Simulation summary

| compound | symmetry | case | method | remark | energy of substitution [eV] |
|---|---|---|---|---|---|
| intermetallic CoNi3Cu2Al6 | Amm2, no. 38 | Si_Al (next to 6 Al, 2 Cu and 6 Ni), 1/12 substitution | r2SCAN+rVV10+SOC | doubtful: it includes the strain energy of another functional's geometry | 0.54 |
| titanium tantalum carbide (TiTaC2) | P4mm, no. 99 | Pb_Ta (site 1 of 3), 1/12 substitution | r²SCAN | - | 8.77 |
| Ba3MnSn2O9 | P-3m1 | Bi substituting for Sn, 1 in 4 | r²SCAN | doubtful: it includes the strain energy of another functional's geometry | 2.62 |
| TaWCo9Cu | R3m | Ti substituting for Ta, 1 in 4 | r²SCAN | doubtful | -0.51 |
| 6H-barium titanium oxide | - | Zr_Ti (site 1 of 2), 1/6 substitution | r2SCAN+D3(BJ) | - | -0.90 |
| intermetallic AuCuSn2 | P-1, no. 2 | Sb_Sn (site 3 of 3), 1/12 substitution | PET-OMat-S (machine-learned potential) | doubtful | 0.30 |
| iron cobalt aluminum carbide (FeCo2AlC) | P2/m, no. 10 | Mn_Fe, 1/6 substitution | r2SCAN+rVV10 | doubtful: it includes the strain energy of another functional's geometry | -0.28 |
| CaCuF5 | C2/c | Na substituting for Ca, 1 in 4 | HSE06 | not the ground state; doubtful | 7.82 |
| Hf2Ti2SnS10 | - | Cl substituting for S (next to 1 Sn and 2 Ti) in a sheet, 1 in 30 | PBEsol | - | -1.11 |
| zirconium gold germanide (ZrAuGe2) | C2/m, no. 12 | Cd_Au, 1/8 substitution | HSE06 | doubtful: it includes the strain energy of another functional's geometry | -0.03 |
| BaIrO3 | C2/c | K substituting for Ba (10-fold site), 1 in 6 | HSE06 | doubtful: it includes the strain energy of another functional's geometry | 3.55 |
| calcium palladium nickel arsenide (Ca2PdNi3As4) | P-4m2, no. 115 | Au_Pd, 1/4 substitution | r2SCAN+SOC | doubtful: it includes the strain energy of another functional's geometry | 0.73 |
| NaHF2 | Pnnm | Cd substituting for Na, 1 in 8 | MACE-MPA-0+D3(BJ) (machine-learned potential) | - | 3.13 |
| calcium iridium oxide (Ca5Ir3O12) | P-62m, no. 189 | B_O (5-fold site), 1/24 substitution | HSE06 | - | 5.83 |
| inverse Heusler Fe2CoGe | - | Be_Co, 1/8 substitution | r2SCAN+rVV10 | - | 0.66 |
| calcium iridate | P6322, no. 182 | Ga_Ir, 1/6 substitution | PET-OMAD-S (machine-learned potential) | - | -2.41 |
| ordered Cd0.5Hg0.5Se0.75Te0.25 | P1, no. 1 | Bi_Hg (next to 2 Se and 2 Te), 1/8 substitution | PBEsol | - | 1.05 |
| VPt3S4Se4 | - | Fe_Pt (next to 3 S and 3 Se) in a sheet, 1/9 substitution | BLYP | doubtful: it includes the strain energy of another functional's geometry | 0.38 |
| B20 PtAl | P213 | Ir substituting for Pt, 1 in 16 | LDA | doubtful: it includes the strain energy of another functional's geometry | 0.63 |
| In2Al6AsSb7 | P3m1 | Pb substituting for In (next to 3 As and 1 Sb), 1 in 6 | HSE06 | doubtful: it includes the strain energy of another functional's geometry | 1.27 |
| intermetallic Zr6IrSn2 | P-62m, no. 189 | As_Sn, 1/6 substitution | SevenNet-0 (machine-learned potential) | - | -1.24 |
| MgO2 | Pa-3 | B substituting for O, 1 in 32 | LDA | doubtful: it includes the strain energy of another functional's geometry | 3.99 |
| Sn3Si5Ge8 | R3m | Sb substituting for Ge (site 5 of 8), 1 in 24 | r²SCAN | - | 0.81 |
| beta-cadmium(II) oxalate | - | Ge_C, 1/8 substitution | HSE06 | - | 0.95 |
| Sc4GeCBi | P21/m, no. 11 | Cd_Bi, 1/4 substitution | r2SCAN+SOC | doubtful: it includes the strain energy of another functional's geometry | 1.11 |
| TiTa5Al2C4 | P-3m1 | Zr substituting for Ta (site 2 of 3), 1 in 20 | PBEsol | - | -0.28 |
| In3NP2 | Imm2, no. 44 | S_P, 1/10 substitution | LDA | doubtful: it includes the strain energy of another functional's geometry | -0.68 |
| GaAl5As5Sb | P3m1, no. 156 | Te_Sb, 1/4 substitution | PBEsol | doubtful | -0.05 |
| ordered W0.5Mo0.5Pt | Pm, no. 6 | Re_Mo (next to 2 Mo, 8 Pt and 2 W), 1/8 substitution | r²SCAN | - | 0.26 |
| ordered In0.5Ga0.5S0.5Se0.5 | C2/m, no. 12 | Pb_Ga, 1/6 substitution | LDA | doubtful: it includes the strain energy of another functional's geometry | 0.94 |
| intermetallic RuAl3 | P42/mnm, no. 136 | B_Al (9-fold site), 1/24 substitution | BEEF-vdW | doubtful: it includes the strain energy of another functional's geometry | 2.11 |
| cubic niobium stannide | - | Be_Sn, 1/8 substitution | MACE-MPA-0 (machine-learned potential) | - | 1.14 |